Simulation summary

Compound	Case	Theory	Remark	Gain of s electrons in the atom's sphere (relative to the same atom without the defect)
a-InGaZnO₄ at a low density of 5.24 g/cm³	Ga atom (with a share of the trapped electrons; neighbours O at 1.87, 1.89 and 1.92 Å; nearest metal Zn at 2.46 Å; 3.07 Å from the defect) at interstitial H (charge -1; as a hydroxyl; nearest metals Zn at 2.7 Å, In at 2.7 Å, Ga at 3.0 Å, Ga at 3.1 Å and In at 3.2 Å)	r2SCAN	a learned potential made the glass; metals trap two of the electrons, and in HSE06 such forms are almost never as stable as charge +1; includes a lasting rearrangement of the glass	0.06